| crystal | system | functional | remark | result |
|---|---|---|---|---|
| clean Si(001)-2×1 | reaction NH3(g) → NH2* + H* (dissociative adsorption) at neighbouring atoms of two dimers in one row (bare Ge and bare Ge), 2.36 nm² cell | transition-state theory on rev-vdW-DF2//r2SCAN+rVV10 | r2SCAN+rVV10 missed its lab check on barriers; a state with two lone dangling bonds may have a lower, spin-polarized form; the adsorbed state is at another site | log10 of the rate constant of crossing the barrier in s⁻¹ (from the adsorbed state, 400 °C) 1.8; log10 of the rate constant of crossing the barrier in s⁻¹ (from the adsorbed state, 600 °C) 4.2; log10 of the rate constant of crossing the barrier in s⁻¹ (from the adsorbed state, 800 °C) 5.8; log10 of the rate constant of crossing the barrier in s⁻¹ (from the adsorbed state, 1000 °C) 6.9 |
| H/Si(001)-(2×1) with unrebonded SB-type steps | reaction SiCl2(g) + H* → SiHCl2* (insertion in a surface bond) at a surface Si atom at a step's edge, 4.73 nm² surface cell | transition-state theory on r2SCAN+rVV10 | not checked against measurements | log10 of the rate constant of crossing the barrier in s⁻¹ (from the adsorbed state, 800 °C) 9.5; log10 of the rate constant of crossing the barrier in s⁻¹ (from the adsorbed state, 1000 °C) 9.9 |
| α-cristobalite SiO2(101) with single silanols (one OH per surface Si) at 4.9 per nm² | reaction O-SiH2(NEt2)* + H2O + H2O → O-SiH2(OH)* + HNEt2 + H2O (co-reactant's ligand exchange; following O-H* + SiH2(NEt2)2 → O-SiH2(NEt2)* + HNEt2; the grafted Si is bonded to one O of the surface), 1.63 nm² surface cell | transition-state theory on RPBE//r2SCAN+rVV10 | r2SCAN+rVV10 missed its lab check on barriers; a higher saddle may lie on the way | log10 of the rate constant of crossing the barrier in s⁻¹ (from the adsorbed state, 100 °C) -3.8; log10 of the rate constant of crossing the barrier in s⁻¹ (from the adsorbed state, 200 °C) -0.7; log10 of the rate constant of crossing the barrier in s⁻¹ (from the adsorbed state, 300 °C) 1.3; log10 of the rate constant of crossing the barrier in s⁻¹ (from the adsorbed state, 400 °C) 2.7 |